Simulation summary

Formula, System, Functional, Remark, Result
B(SH)⁻ + SH dissociation channel of gas-phase B(SH)2⁻, -, ωB97M-V//ωB97X-D3(BJ), not checked against measurements, 0 K dissociation energy 4.12 eV
α-cristobalite SiO2(101) with single silanols (one OH per surface Si) at 4.9 per nm², "reaction O-SiMe3* + SiCl4 → O-SiCl3* + SiMe3Cl (inhibitor's displacement; following O-H* + SiMe3(NMe2) → O-SiMe3* + HNMe2; the grafted Si is bonded to one O of the surface), cell cross-section 1.63 nm² parallel to the surface", transition-state theory on ωB97M-V//r²SCAN+rVV10 with a CCSD(T) cluster correction, not checked against measurements, "log10(rate/s⁻¹) per free site from the gas at 1 Torr, 100 °C -35.0; log10(rate/s⁻¹) per free site from the gas at 1 Torr, 200 °C -27.8; log10(rate/s⁻¹) per free site from the gas at 1 Torr, 300 °C -23.0; log10(rate/s⁻¹) per free site from the gas at 1 Torr, 400 °C -19.6; log10(k/s⁻¹) from the adsorbed state at 100 °C -29.8; log10(k/s⁻¹) from the adsorbed state at 200 °C -21.3"
gas-phase reaction IrCp(CO)(PMe3) → IrCp(CO) + PMe3, -, r²SCAN-D4//PBE0-D3(BJ), not checked against measurements; a ground state's spin is unsure, BDE at 298 K 296.0 kJ mol⁻¹
formation of GeCl3SiCl3 from GeCl4 and SiCl2 via gas-phase insertion, -, CCSD(T)//ωB97X-D3(BJ), -, heat of reaction ΔH at 298 K -185.1 kJ mol⁻¹